TPSS gives PdNi2 [P63/mmc] (remark: doubtful: it includes the strain energy of another functional's geometry) an energy of formation of 0.20 eV/atom.

GGA-PBE gives Sr2HfNbO6 [P4/mmm] an energy of formation of -3.07 eV/atom.

PET-OMat-S (machine-learned potential) predicts that HfTaN2 [P4/mmm] has an energy of formation of -1.36 eV/atom.

GGA-PBE gives Mn3Fe3GaBi [P-6m2] an energy of formation of 0.20 eV/atom.

rVV10 predicts that WSnS4 [P2/m] (remark: doubtful: it includes the strain energy of another functional's geometry) has an energy of formation of -0.51 eV/atom.

PET-MAD-S 1.6 (machine-learned potential) gives CdSiAs2 [P3m1] an energy of formation of -0.02 eV/atom. In experiments on CdSiAs2 (I-42d), the formation enthalpy is -74.5 kJ/mol.

DFT-LDA predicts that ZnSnO2 [Imma] (remark: doubtful: it includes the strain energy of another functional's geometry) has an energy of formation of -1.39 eV/atom.

GGA-PBEsol predicts that RuNiCuAl3 [Amm2] has an energy of formation of -0.55 eV/atom.

optB88-vdW predicts that NaGaTe2 [R3m] has an energy of formation of -0.36 eV/atom.

MACE-MPA-0+D3(BJ) (machine-learned potential) gives GaAlAs2 [Pmn21] an energy of formation of -0.37 eV/atom.

GGA-PBE predicts that TiCoPt3Si10 [R3m] has an energy of formation of -0.38 eV/atom.

PET-MAD-S 1.6 (machine-learned potential) gives HfZr3N4 [C2/m] an energy of formation of -1.97 eV/atom.

GGA-PBEsol gives Sn2FeNbO6 [P4/mmm] an energy of formation of -1.71 eV/atom.

r²SCAN predicts that CoFe [P2/c] (remark: doubtful: it includes the strain energy of another functional's geometry) has an energy of formation of -0.10 eV/atom.

r²SCAN predicts that AlSb [P63/mmc] has an energy of formation of 0.02 eV/atom. When AlSb (cubic, F-43m) is measured, the formation enthalpy is -50.2 kJ/mol (298 K).

RPBE gives NaSH [Pbcm] an energy of formation of -0.70 eV/atom. Measurements on NaSH (II, R-3m) find a formation enthalpy of -236.4 kJ/mol, or -0.8167 eV/atom.

PBE+D3 gives AuLiTe4 [P2/c] an energy of formation of -0.24 eV/atom.

PW91 predicts that NaLiTaNbO6 [R3] (remark: doubtful: it includes the strain energy of another functional's geometry) has an energy of formation of -2.68 eV/atom.

GGA-PBEsol predicts that Ge3C [R3m] has an energy of formation of 0.57 eV/atom.

TPSS gives HfTaTi2Si4 [Pmm2] (remark: doubtful: it includes the strain energy of another functional's geometry) an energy of formation of -0.47 eV/atom.

AM05 gives Ag2ZnGeH8 [P3m1] (remark: doubtful: it includes the strain energy of another functional's geometry) an energy of formation of 0.44 eV/atom.

SevenNet-0 (machine-learned potential) predicts that Ti2V2WMo [C2/m] has an energy of formation of -0.11 eV/atom.

DFT-LDA predicts that PbSi2C2Sn [P3m1] (remark: doubtful: it includes the strain energy of another functional's geometry) has an energy of formation of 0.07 eV/atom.

PBE+D3(BJ) gives Pt3S4Se2 [P-3m1] an energy of formation of -0.42 eV/atom.